{"formula": "Mn2Pd4InSb", "sg": "R-3m, no. 166", "xc": "PBEsol+DMFT", "largest long-lived d-shell local moment in the paramagnetic state [Bohr magnetons]": 4.005, "largest instantaneous d-shell moment m_inst [Bohr magnetons]": 4.080}
{"formula": "Mn6FeGaO2", "sg": "Fm-3m, no. 225", "xc": "PBEsol+DMFT", "largest long-lived d-shell local moment in the paramagnetic state [Bohr magnetons]": 3.464, "largest instantaneous d-shell moment m_inst [Bohr magnetons]": 3.650}
{"formula": "MoIrSi", "sg": "P-62m, no. 189", "xc": "PBEsol+DMFT", "largest long-lived d-shell local moment in the paramagnetic state [Bohr magnetons]": 0.416, "largest instantaneous d-shell moment m_inst [Bohr magnetons]": 1.827, "ratio of the quasiparticle effective mass to the band mass": 1.357}
{"formula": "Li2LuMnSe4", "sg": "P2/m, no. 10", "xc": "PBEsol+DMFT", "largest long-lived d-shell local moment in the paramagnetic state [Bohr magnetons]": 4.062, "largest instantaneous d-shell moment m_inst [Bohr magnetons]": 4.170}
{"formula": "TaMn3Pd12", "sg": "P4/mmm, no. 123", "xc": "PBEsol+DMFT", "largest long-lived d-shell local moment in the paramagnetic state [Bohr magnetons]": 4.151, "largest instantaneous d-shell moment m_inst [Bohr magnetons]": 4.225}
{"formula": "Heusler Co2MnGa", "xc": "PBEsol+DMFT", "largest long-lived d-shell local moment in the paramagnetic state [Bohr magnetons]": 3.241, "largest instantaneous d-shell moment m_inst [Bohr magnetons]": 3.463}
{"formula": "FeCo3Ge", "sg": "Cmcm, no. 63", "case": "P = 4 GPa", "xc": "PBEsol+DMFT", "largest long-lived d-shell local moment in the paramagnetic state [Bohr magnetons]": 2.491, "largest instantaneous d-shell moment m_inst [Bohr magnetons]": 2.711}
{"formula": "Y5ScFe2O2", "sg": "Amm2", "case": "on the lattice of Y5ScGa2O2", "xc": "PBEsol+DMFT", "largest long-lived d-shell local moment in the paramagnetic state [Bohr magnetons]": 1.174, "largest instantaneous d-shell moment m_inst [Bohr magnetons]": 2.093, "ratio of the quasiparticle effective mass to the band mass": 1.525}
{"formula": "MnCo2Ge", "sg": "Fm-3m, no. 225", "xc": "PBEsol+DMFT", "largest long-lived d-shell local moment in the paramagnetic state [Bohr magnetons]": 3.368, "largest instantaneous d-shell moment m_inst [Bohr magnetons]": 3.555}
{"formula": "vanadium(II) sulfide", "sg": "Pnma, no. 62", "case": "(010) plane strained biaxially by -2.4%, remaining dimensions unchanged", "xc": "PBEsol+DMFT", "largest long-lived d-shell local moment in the paramagnetic state [Bohr magnetons]": 0.370, "largest instantaneous d-shell moment m_inst [Bohr magnetons]": 1.868, "ratio of the quasiparticle effective mass to the band mass": 1.460}
{"formula": "alpha-NiMoO4", "sg": "C2/m", "case": "+1.6% biaxial strain in the (100) plane", "xc": "PBEsol+DMFT", "largest long-lived d-shell local moment in the paramagnetic state [Bohr magnetons]": 1.852, "largest instantaneous d-shell moment m_inst [Bohr magnetons]": 1.900}
{"formula": "PdNO2F6", "sg": "Cmmm, no. 65", "xc": "PBEsol+DMFT", "largest long-lived d-shell local moment in the paramagnetic state [Bohr magnetons]": 0.736, "largest instantaneous d-shell moment m_inst [Bohr magnetons]": 1.387}
{"formula": "FeCo3Pt2Ni2", "sg": "P-4m2, no. 115", "case": "P = 4 GPa", "xc": "PBEsol+DMFT", "largest long-lived d-shell local moment in the paramagnetic state [Bohr magnetons]": 2.432, "largest instantaneous d-shell moment m_inst [Bohr magnetons]": 2.709}
{"formula": "Ti2Cu3Ni", "sg": "Cmmm, no. 65", "xc": "PBEsol+DMFT", "largest long-lived d-shell local moment in the paramagnetic state [Bohr magnetons]": 0.367, "largest instantaneous d-shell moment m_inst [Bohr magnetons]": 1.701, "ratio of the quasiparticle effective mass to the band mass": 1.286}
{"formula": "Fe5B2", "sg": "C2/c, no. 15", "xc": "PBEsol+DMFT", "largest long-lived d-shell local moment in the paramagnetic state [Bohr magnetons]": 1.180, "largest instantaneous d-shell moment m_inst [Bohr magnetons]": 2.087, "ratio of the quasiparticle effective mass to the band mass": 2.258}
{"formula": "Hf5MoC6", "sg": "C2/m, no. 12", "xc": "PBEsol+DMFT", "largest long-lived d-shell local moment in the paramagnetic state [Bohr magnetons]": 0.191, "largest instantaneous d-shell moment m_inst [Bohr magnetons]": 1.744, "ratio of the quasiparticle effective mass to the band mass": 1.060}
{"formula": "CoGaGe", "sg": "P4/nmm, no. 129", "case": "+2.4% (001) biaxial strain", "xc": "PBEsol+DMFT", "largest long-lived d-shell local moment in the paramagnetic state [Bohr magnetons]": 0.318, "largest instantaneous d-shell moment m_inst [Bohr magnetons]": 1.389, "ratio of the quasiparticle effective mass to the band mass": 1.546}
{"formula": "ZrVS3Se", "sg": "Pm, no. 6", "case": "under uniaxial strain of +1.5% in the [010] direction", "xc": "PBEsol+DMFT", "largest long-lived d-shell local moment in the paramagnetic state [Bohr magnetons]": 1.053, "largest instantaneous d-shell moment m_inst [Bohr magnetons]": 1.951, "ratio of the quasiparticle effective mass to the band mass": 1.929}
{"formula": "FeTi2Ga2", "sg": "P4/mbm, no. 127", "case": "+3% (001) biaxial strain", "xc": "PBEsol+DMFT", "largest long-lived d-shell local moment in the paramagnetic state [Bohr magnetons]": 1.002, "largest instantaneous d-shell moment m_inst [Bohr magnetons]": 2.068, "ratio of the quasiparticle effective mass to the band mass": 2.247}
{"formula": "Tl2CuCl2Br2", "sg": "I4/mmm, no. 139", "case": "(110) plane strained biaxially by +2%, remaining dimensions unchanged", "xc": "PBEsol+DMFT", "largest long-lived d-shell local moment in the paramagnetic state [Bohr magnetons]": 0.020, "largest instantaneous d-shell moment m_inst [Bohr magnetons]": 0.215, "ratio of the quasiparticle effective mass to the band mass": 1.001}
{"formula": "LuRuZn4", "sg": "F-43m", "xc": "PBEsol+DMFT", "largest long-lived d-shell local moment in the paramagnetic state [Bohr magnetons]": 0.192, "largest instantaneous d-shell moment m_inst [Bohr magnetons]": 1.446, "ratio of the quasiparticle effective mass to the band mass": 1.146}
{"formula": "CoAg6Al", "sg": "P4/mmm, no. 123", "xc": "PBEsol+DMFT", "remark": "not the ground state", "largest long-lived d-shell local moment in the paramagnetic state [Bohr magnetons]": 1.880, "largest instantaneous d-shell moment m_inst [Bohr magnetons]": 1.960}
{"formula": "Hf3FeRh2", "sg": "P4/mmm, no. 123", "xc": "PBEsol+DMFT", "largest long-lived d-shell local moment in the paramagnetic state [Bohr magnetons]": 0.708, "largest instantaneous d-shell moment m_inst [Bohr magnetons]": 1.795, "ratio of the quasiparticle effective mass to the band mass": 1.546}
{"formula": "YCoAlGa", "sg": "Cmc2_1, no. 36", "xc": "PBEsol+DMFT", "largest long-lived d-shell local moment in the paramagnetic state [Bohr magnetons]": 0.159, "largest instantaneous d-shell moment m_inst [Bohr magnetons]": 1.386, "ratio of the quasiparticle effective mass to the band mass": 1.179}